First-principles data

DFT-PBE gives YSc3In3N7 (R3m) (remark: doubtful: it includes the strain energy of another functional's geometry) an E_form of -0.94 eV per atom.
DFT-r2SCAN predicts that ordered Hf0.5Ti0.5Se2 (P21/m, #11) has a shortest interatomic contact of 2.562 Å.